Calculated properties

Q: What does r2SCAN give for TiTaMo (Cmcm)?
A: The reflectance dip wavelength is 390 nm and the reflectivity at the dip wavelength is 48 %.

Task: estimate the r2SCAN result for Mg₃Rh₃Ge (R3̄m).
Answer: reflectance dip wavelength 700 nm and reflectivity at the dip wavelength 54 %